Simulation summary

| Formula | Symmetry | Case | Method | Remark | Result |
|---|---|---|---|---|---|
| Cd1 Mg1 O4 Zn2 | P3m1 | under uniaxial strain of +1% in the [112̄0] direction | PET-OMAD-S (machine-learned potential) | - | E_strain 0.361 meV/atom; uniaxial stress (+ tensile, − compressive) 0.891 GPa |
| InGa2Al3N6 | Cm | at 4 GPa | PBE | doubtful | mh* (harmonic average over directions) 0.722 m_e |
| cubic Ba₂BiTaO₆ | Fm3̄m | under uniaxial strain of +1% in the [111] direction | PBE | - | volume per atom 16.5 Å^3/atom |
| Ge1 S2 Se2 Sn1 | - | atomically thin sheet | r2SCAN | - | theoretical E_gap 0.53 eV |